## filled skutterudite Fe4SrSb12, ruthenium-for-iron substitution, doped with 12.5% ruthenium
GGA-PBE results
total magnetization of the cell: 3.764 μ_B
largest local spin magnetic moment μ_spin: 0.704 μ_B

## MgV2O6 (magnesium vanadium oxide) [C2/m], neutral magnesium on the vanadium site, 27-atom supercell
TPSS results
total magnetization of the cell: 1 μ_B
largest local spin magnetic moment μ_spin: 0.397 μ_B